Computed values

Ga3LuC3 (Cc) by DFT (r2SCAN) -> average nearest-neighbor distance at the 3-coordinate Ga site 2.044 Å